Computed values

formula & space group & case & method & remark & result & measured \\
\hline
HfMnO$_4$ & P2$_1$/c, monoclinic & - & r2SCAN+rVV10 & - & max. atomic spin moment m$_s$ 2.795 μ_B & - \\
iron indium sulfide (FeIn$_2$S$_4$) & I$\bar{4}$, tetragonal & biaxial ε$_∥$ = -1.5%, (110) plane & r2SCAN & - & max. atomic spin moment m$_s$ 3.407 μ_B; E(ε) − E(0) 2.906 meV atom⁻¹; average in-plane stress (tensile positive) -1.205 GPa & - \\
Ba$_2$UMnS$_6$ & Fm$\bar{3}$m, cubic & [110] axis strained uniaxially by +1.5% & PBEsol+U & - & max. atomic spin moment m$_s$ 4.209 μ_B & - \\
MgMnF$_6$ & Fm$\bar{3}$m, cubic & FM configuration & LDA & - & max. atomic spin moment m$_s$ 2.568 μ_B & - \\
Rh2O3(II)-type ferric oxide & Pbcn, orthorhombic & +1% strain along the [100] axis, no transverse cell relaxation & HSE06 & - & max. atomic spin moment m$_s$ 4.258 μ_B & unstrained Fe2O3 (α, R-3c): ordered moment 4.9 μB (for Fe, 4.2 K) \\
LiSc2OsO6 & P21/c & +1.5% biaxial strain in the (001) plane & PBEsol & - & max. atomic spin moment m$_s$ 1.957 μ_B; E(ε) − E(0) 3.284 meV atom⁻¹; average in-plane stress (tensile positive) 3.430 GPa & - \\
K$_4$NiO$_4$ & C2/m, monoclinic & AFM, alternating (001) planes & r2SCAN & - & max. atomic spin moment m$_s$ 0.966 μ_B; relative energy E$_{rel}$ (FM-initialized state taken as zero) 0.40 meV per Ni atom & - \\
U$_3$ReO$_{12}$ & Im$\bar{3}$m, cubic & - & PBEsol & - & max. atomic spin moment m$_s$ 0.154 μ_B & - \\
BaFePtO$_6$ & P$\bar{3}$1c, trigonal & AFM, alternating (0001) planes & LDA & - & max. atomic spin moment m$_s$ 1.860 μ_B & - \\
MnTe & F-43m & -1.5% biaxial strain in the (111) plane & r2SCAN & - & max. atomic spin moment m$_s$ 4.502 μ_B; orbital magnetic moment μ$_L$ of the most magnetic species 0.012 μ_B; E(ε) − E(0) 3.101 meV atom⁻¹; average in-plane stress (tensile positive) -1.022 GPa & unstrained MnTe (NiAs type, P63/mmc): ordered moment 5 μB (for Mn) \\
Zr$_2$TaMn$_3$ & P4/mmm, tetragonal & - & PBEsol & doubtful & max. atomic spin moment m$_s$ 0.528 μ_B & - \\
CdMoF$_6$ & R$\bar{3}$, rhombohedral & - & PBEsol & - & max. atomic spin moment m$_s$ 1.225 μ_B & - \\
Zr$_2$FeIn$_3$ & P6$_3$/mmc, hexagonal & - & optB86b-vdW & not the ground state; doubtful & max. atomic spin moment m$_s$ 2.057 μ_B & - \\
Na$_2$BiFeO$_4$ & P2/m, monoclinic & - & HSE06 & - & max. atomic spin moment m$_s$ 4.163 μ_B & - \\
NiTe$_2$O$_6$F$_2$ & P$\bar{3}$, trigonal & - & HSE06 & - & max. atomic spin moment m$_s$ 1.688 μ_B & - \\
Cu$_2$FeAlO$_4$ & P$\bar{3}$m1, trigonal & biaxial ε$_∥$ = +2%, (10$\bar{1}$0) plane & r2SCAN & - & max. atomic spin moment m$_s$ 4.062 μ_B & - \\